[r²SCAN-D4//ωB97X-D3(BJ)] the gas-phase dissociative ionization e⁻ + TiO(OH) → TiO⁺ + OH + 2 e⁻ (remark: not checked against measurements): thermochemical threshold energy at 0 K = 11.56 eV
[PBE0-D3(BJ)//ωB97X-D3(BJ)] gas-phase dissociative electron attachment e⁻ + MoMeF4 → MoF4⁻ + CH3 (remark: not checked against measurements): thermochemical threshold energy at 0 K = -0.51 eV
[PBE0-D3(BJ)//ωB97X-D3(BJ)] gas-phase dissociative electron attachment e⁻ + InMe(SMe) → In(SMe) + CH3⁻ (remark: not checked against measurements): thermochemical threshold energy at 0 K = 0.98 eV
[PBE0-D3(BJ)//ωB97X-D3(BJ)] the gas-phase dissociative ionization e⁻ + Mn(CO)4 → Mn(CO)3⁺ + CO + 2 e⁻ (remark: not checked against measurements; a ground state's spin is unsure): thermochemical threshold energy at 0 K = 7.96 eV